First-principles data

Formula  Symmetry  System  Functional  Remark  Result
tetragonal ordered BeSe0.5S0.5  P-4m2  -  r2SCAN0  -  calculated energy band gap 4.38 eV
cubic Ti2C  -  (001) face, 4.3 Å slab  GGA-PBE  -  surface energy 1.87 J/m2
corundum-type Ti2O3  -  (0001) face, 4.6 Å slab  GGA-PBEsol  -  average nearest-neighbor distance 1.865 angstrom; slab thickness between the outermost nuclei 2.734 angstrom; minimum atomic pair distance r_min 1.829 angstrom
monoclinic AgIn  C2/m  (100) face, 14.3 Å slab  optB88-vdW  -  electronic DOS in a window of about ±0.2 eV centered on the Fermi energy 0.324 states/eV per atom
tetragonal YSc2InN4  I4/mmm  (100) face, 11.6 Å slab  r²SCAN  -  average nearest-neighbor distance 2.261 angstrom; slab thickness between the outermost nuclei 9.493 angstrom; minimum atomic pair distance r_min 2.188 angstrom
hexagonal ordered W0.5Mo0.5Te2  P-6m2  neutral antisite W on the Mo sublattice, 24-site supercell  HSEsol  -  calculated largest energy gap near the Fermi level 1.186 eV; calculated ε(lowest unoccupied) − ε(highest occupied) 1.186 eV
CdZnS2  P3m1  neutral Zn vacancy, 36-atom cell  r²SCAN  doubtful: the moment doesn't fit the electron count, so bands are partly filled on this k-mesh  net spin magnetic moment per cell 1.5 Bohr magnetons; max. atomic spin moment ms 0.178 Bohr magnetons
rhombohedral Cs2ZrBr3I3  R3m  -  r²SCAN  -  calculated largest energy gap near the Fermi level 2.317 eV; calculated ε(lowest unoccupied) − ε(highest occupied) 2.317 eV
tetragonal CoCuAl  I4mm  -  PET-OMat-S (machine-learned potential)  -  bulk modulus B0 152 GPa
W3MoSe4Te4  Pm  neutral W-on-Te antisite (site 4 of 4), 24-atom cell  r2SCAN+rVV10  -  mean outward NN displacement Δr around the defect -0.022 angstrom; displacement d_max of the most displaced host atom 0.411 angstrom
rhombohedral K2HCl  R-3m  -  GGA-PBE  -  lowest zone-centre optic mode frequency (negative when imaginary) 87.77 cm⁻¹
InGaSSe  P-6m2  neutral Ga vacancy, 32-atom cell  PBE+D3(BJ)  doubtful  net spin magnetic moment per cell 0.330 Bohr magnetons; max. atomic spin moment ms 0.021 Bohr magnetons